DFT results

Q: What does HISS + one-dimensional multiphonon theory with HSE06 coupling give for N on O's site next to interstitial H in monoclinic HfO2 (space group P21/c) (on the O site with 3 Hf neighbours at a mean 2.08 Å, net spin 1 μB at charge +3 and 0 μB at charge +2, in a metastable form at charge +3) (remark: it has rearranged away from the named sites; one charge is never the lowest (negative U); the pair isn't bound at some charges; the host also self-traps holes; the repulsion is overstated; such values missed their lab check badly, and real capture can be far faster)?
A: The hole capture cross section by direct multiphonon emission at 300 K for the defect in charge state +2 is 4.4e-20 cm².